We ran r2SCAN-D4//ωB97X-D3(BJ) on gaseous RhCp2⁻ (triplet, anion of: bis(cyclopentadienyl)rhodium) (remark: the singlet is spin-contaminated, so the true gap is probably about twice this) and found that its electronic energy of the singlet relative to the triplet is 0.20 eV.

We ran ωB97M-V//r2SCAN+rVV10 on trimethylamine adsorbed on amorphous HfO2 with 6.7 OH per 100 Å² of surface (1.19 nm² supercell) (remark: not checked against measurements; one patch of a glass that a learned potential made) and found that its molecular adsorption energy (negative if bound) is -1.31 eV.